Calculated properties

When YGa3 (Pm-3m) is calculated with MACE-MPA-0 (machine-learned potential), the shear modulus (VRH average) is 40.62 GPa, the Young's modulus (Voigt–Reuss–Hill average) is 100.2 GPa, the C11 is 107.3 GPa, the C12 is 40.14 GPa, the C44 is 46.12 GPa and the VRH Poisson's ratio is 0.233.
When tetragonal Al4 Co1 Ir2 Rh1 (P4/mmm) is calculated with PBE, the average volume per atom is 13.2 Å^3/atom.